First-principles data

According to r2SCAN+rVV10, a free-standing (110) film of 8 cation layers cut from cubic (fluorite, Fm-3m) CeO2 (with 2 NH3 taken up on each face per 42 Å² cell) (remark: not checked against measurements) has a vertical distance from cation layer 1 to cation layer 2, counted from the surface and averaged over the upper and lower faces of 1.724 Å, a vertical distance from cation layer 2 to cation layer 3, counted from the surface and averaged over the upper and lower faces of 2.017 Å, a vertical distance from cation layer 3 to cation layer 4, counted from the surface and averaged over the upper and lower faces of 1.871 Å and a vertical distance from cation layer 4 to cation layer 5, counted from the surface and averaged over the upper and lower faces of 1.956 Å. At the HISS level, N on O's site near the interface of amorphous HfO2 on amorphous InGa3Zn2O8 (2.3 Å into the amorphous InGa3Zn2O8 from interface 1) (remark: one site in one model; a metastable level in HSE06; the glass itself may hold the carrier; includes a wider rearrangement of the stack; the same calculation in HSE06 missed its lab check) shows a +3/+2 trap level above the valence band edge of amorphous InGa3Zn2O8 of 2.91 eV. According to r2SCAN meta-GGA, an H atom (of a hydroxyl; nearest O at 0.987 and 1.73 Å; its O has Zn at 2.01 Å (which has 4 O), Zn at 2.04 Å (4 O), Zn at 2.24 Å (5 O)) at interstitial H (charge -1; as a hydroxyl; nearest metals Zn at 2.3 Å, Zn at 2.3 Å, Ga at 2.4 Å, Zn at 2.4 Å and Zn at 2.6 Å) in amorphous ternary oxide containing gallium and zinc in a mole ratio of 1 to 5 (remark: such values missed their lab check, which had only other elements; a learned potential made the glass; it may ionize in a larger cell; metals trap two of the electrons, and in HSE06 such forms are almost never as stable as charge +1) has a ²H quadrupolar coupling constant (C_Q) of 0.223 MHz and a ηQ of 0.09. At the r2SCAN+rVV10 level, a CuInP2S6-type monolayer of CuGaP2S6 in its polar form (the polar form is taken with its dipole pointing up, in an applied vertical field D/ε0, positive upward, atoms held fixed, steps are vacuum above minus below, without the applied field's own drop) (remark: not checked against measurements) shows an electrostatic potential jump at a displacement field of 2 V/nm of 1479.1 mV. According to HSE06 hybrid DFT, the V_O + 2F defect close to the HfO2/Ge(001) interface (0.4 Å into the amorphous HfO2 from interface 1, the upper (001) face of germanium against HfO2) (remark: one site in one model; shallow levels aren't counted; includes a wider rearrangement of the stack) has a stable charge q for EV ≤ EF ≤ EC of Ge of 0.00 e. According to HSE06//r2SCAN+rVV10, the reaction 1/2 Cl2(g) → Cl(surface) on Ge(111):Cl (one Cl atop each top-layer Ge atom) at an added Cl coverage of 3.2 per nm² (cell area 1.25 nm²) (remark: r2SCAN+rVV10 missed its lab check on metals; a rebuilt layer, which a real surface needn't reach) has a mean ΔE_rxn from zero up to this coverage of -0.54 eV and a mean differential reaction energy over the coverage step from 1.6 per nm² to this coverage of -0.79 eV. According to r2SCAN meta-GGA, the substitutional-interstitial Ti-O pair (Ti on the Al site) in RuAl in Pm-3m (isostructural with CsCl, 108 atomic sites per supercell) (remark: not checked against measurements) has an Eb of the most stable configuration found (Eb > 0 for attraction) of 0.243 eV. According to r2SCAN+rVV10, the etch step HCl(g) → Cl (on 1 In) + H (on 1 As) (HCl splitting its H-Cl bond, starting over In and As) on bare InAs(110) slab (in-plane cell area of 1.57 nm²) (remark: charges from the smooth valence density) has a sum of the Bader charges of the atoms from the gas phase at the TS of -0.21 e and a net Bader charge on the atoms originating from the gas, with the products adsorbed of -0.83 e.